Calculated properties

La2YGaO (P4/mmm) | r2SCAN | mean interband ε2 from 800 to 2500 nm: 28